{"compound": "Er-doped m-ZrO2 (P21/c), 18.8 cat% Er, with 4.69% compensating O vacancies", "system": "stress-free, one quasi-random Zr26Er6O61 cell", "method": "r²SCAN+rVV10", "mean Bader charge on Er atoms [e]": 2.21, "mean Bader charge on Zr atoms [e]": 2.67, "mean Bader charge on O atoms [e]": -1.35}
{"compound": "Er-doped m-HfO2 (P21/c), 6.25 cat% Er, with 1.56% compensating O vacancies", "system": "clamped to the polar phase's (001) plane at 0% biaxial strain, in its own lowest orientation, one quasi-random Hf30Er2O63 cell", "method": "r²SCAN+rVV10", "mean Bader charge on Er atoms [e]": 2.20, "mean Bader charge on Hf atoms [e]": 2.72, "mean Bader charge on O atoms [e]": -1.36}
{"compound": "t-phase ZrO2 (P42/nmc) with 6.25% Er (cation-site basis) and 1.56% compensating O vacancies (O-site basis)", "system": "stress-free, one quasi-random Zr30Er2O63 cell", "method": "r²SCAN+rVV10", "mean Bader charge on Er atoms [e]": 2.23, "mean Bader charge on Zr atoms [e]": 2.70, "mean Bader charge on O atoms [e]": -1.35}